Crystal & Space group & System & Method & Remark & Result \\
\hline
hexagonal gallium(III) nitride & - & -1% uniaxial strain parallel to [1$\bar{1}$00] & WC & - & energy relative to the unstrained cell 1.238 meV/atom \\
B2 ruthenium aluminide & Pm$\bar{3}$m, #221 & - & DFT (LDA) & without LO-TO splitting & highest zone-center phonon frequency 326 cm⁻¹ \\